{"formula": "monoclinic ordered Cd0.25Zn0.75Te", "sg": "Pm, No. 6", "xc": "DFT (PBEsol)", "mean distance from the Te site to its 4 nearest neighbours [Å]": 2.678}